DFT results

At the HSE06 on r²SCAN geometries level, AlAs (F-43m) with Sn on 6.25% of the Al sites (1.4×10²¹ cm⁻³) (periodic array of neutral dopants, at the undoped r2SCAN lattice, no spin-orbit coupling) (remark: this method missed its lab check) shows an optical effective mass (undoped host with as many electrons in rigid bands) of 0.427 m_e and a unscreened plasma energy (undoped host with as many electrons in rigid bands) of 2.10 eV. At the DFT (r2SCAN) level, the F-43m phase of AlSb with C-for-Sb substitution at 6.25% of the Sb positions (doping level 1.1×10²¹ cm⁻³) (neutral dopants in a periodic supercell, lattice constants fixed at the undoped r2SCAN+rVV10 values, without SOC) (remark: the same calculation in HSE06 missed its lab check) shows an optical effective mass (undoped host with as many holes in rigid bands) of 0.443 m_e and a unscreened plasma energy (undoped host with as many holes in rigid bands) of 1.83 eV.